DFT results

wolframite-type GaTaO₄ (P2/c, No. 13), Re at the Ta position (Re_Ta), 1 of 4 replaced by r2SCANh => computed occupied-unoccupied gap 1.545 eV, total spin moment per cell 2 μB, largest local spin magnetic moment μ_spin 1.050 μB
Ca₈Mg₂In (Imm2, No. 44), (010) slab, 8.8 Å slab by PBEsol => surface energy per unit area 0.55 J m-2
Ag2HgSnSSe3 (Cm), Au substituting for Hg, 1 in 4 by MS1 (remark: doubtful: it includes the strain energy of another functional's geometry) => energy of substitution 1.03 eV
YFe4Si2 (P42/mnm), (100) surface, 7.0 Å film by PBEsol+DMFT => largest persistent d-electron local moment in the paramagnet 1.564 μB, largest instantaneous d-electron local moment 2.237 μB, quasiparticle mass enhancement factor m*/m_b 2.570
WSiO4 (I-4m2) by r2SCAN => computed energy gap 0.00 eV
TaRhSi (Pnma, No. 62) by HSE06 => electronic density of states near the Fermi level (within about 0.4 eV) 0.188 states/eV per atom
NbIr (P4/mmm), Ag substituting for Ir, 1 in 16 by r2SCAN+rVV10 => electronic density of states near the Fermi level (within about 0.4 eV) 0.730 states/eV per atom
La₈Pt₄Pd₁₂Al₁₅Ni (I-4m2, No. 119) by HISS => electronic density of states near the Fermi level (within about 0.4 eV) 0.560 states/eV per atom